Calculations on RbAlSe2O8 (P-3, no. 147) with r2SCAN yield a volume of 14.9 Å³ per atom. With r2SCAN+rVV10, we obtain for the (100) surface of Zr3TiAs4 (Pm-3m) a surface energy of 0.84 J/m². With r2SCAN, we obtain for Pt2LaGe2 (P2_1/c, no. 14) a density of 11.48 g/cm³, an energy above competing phases of -69 meV/atom, a cohesive energy of 5.66 eV/atom and a states at Fermi level of 0.38 per eV per atom. Calculations on PdGdSb2 (P4/nmm, no. 129) with r2SCAN yield a formation energy of -0.87 eV per atom. With PBE, we obtain for IrLa2Li (100) (Fm-3m, no. 225) a work function of 2.75 eV. With r2SCAN+rVV10, we obtain for cubic Rb3Sb (311) (remark: perhaps lowered by a distortion) a surface energy of 0.35 J/m². With r2SCAN+rVV10, we obtain for NaCl-type RbH a magnetic moment of 0.00 μB per atom. Calculations on MgF2 (10-11) (P-31m, no. 162) with r2SCAN yield an ionization energy of 8.95 eV. With LDA, we obtain for Pd4SrLi (010) (Cmmm, no. 65) (another cut) a surface energy of 1.35 J/m². With PBE, we obtain for CuHf2Sb3 (P-4m2, no. 115) a magnetic moment of 0.00 μB per atom. With r2SCAN, we obtain for TcBi2YO8 (C2/m, no. 12) a calculated band gap of 1.93 eV. Calculations on CN/Si5/F under 1% tensile strain at an electron concentration of 1.8×10¹³ cm⁻² with LDA (charged gate) yield a Stark shift of the gap of -111 meV and a capacitance-equivalent thickness of 1.78 nm. With Band-to-band tunnelling model with HSE06 gap and PBE momentum matrix elements, we obtain for a 10-µm-thick 2H-AlN drift layer doped to 6 × 10¹⁶ cm⁻³ a log10 of the tunnelling current at breakdown of -8.83 A/cm². With r2SCAN, we obtain for pyrite-type PdAs2 a magnetic moment of 0.00 μB per atom. With r2SCAN, we obtain for Al4PtCaSi2 (0001) (P-3m1, no. 164) (another cut) a surface energy of 1.23 J/m². With PBEsol, we obtain for Ge: germanium with 1 B and 1 N added, and 3 Ge removed, in charge state −1, structure b357fc an energy from the start of 0.85 eV. With r2SCAN+rVV10, we obtain for LiSbTeO6 (P312, no. 149) a volume of 11.9 Å³ per atom. Calculations on HfMgN2 (R-3m, no. 166) with r2SCAN yield a formation energy of -1.67 eV per atom. With r2SCAN, we obtain for GaRu2Ge (P4/mmm, no. 123) a volume of 13.5 Å³ per atom. Calculations on Ir3SrB2 (P6/mmm, no. 191) with r2SCAN yield a formation energy of -0.58 eV per atom. With r2SCAN, we obtain for ZrMgN2 (P3m1, no. 156) a volume of 12.7 Å³ per atom. With r2SCAN, we obtain for AuScLa (101) (Pnma, no. 62) a work function of 2.72 eV. With r2SCAN+rVV10, we obtain for Ni2MgSb (Fm-3m, no. 225) a formation energy of -0.21 eV per atom. With HSE06, we obtain for Cs6LaScAs4O16 (P-3m1, no. 164) a calculated band gap of 5.66 eV.